Computed values

Crystal, Functional, Remark, log10 k∞ (s⁻¹) at 200 °C, log10 k∞ (s⁻¹) at 300 °C, log10 k∞ (s⁻¹) at 400 °C
gas-phase reaction GeH3(tBu) → GeH2 + isobutane, transition-state theory on ωB97M(2)//PBE0-D3(BJ), not checked against measurements, -13.9, -9.1, -5.6